r2SCAN+rVV10 run on V-phase AlSc2Si2, (211) surface finished: workfunction = 4.2 eV
r2SCAN run on Lu3Sb2Se in P-3m1, (10-12) surface finished: workfunction = 3.3 eV
r2SCAN run on CsCl-type AlRu, (210) surface finished: workfunction = 4.3 eV
r2SCAN run on AlB2 in P6/mmm, (0001) surface finished: workfunction = 4.8 eV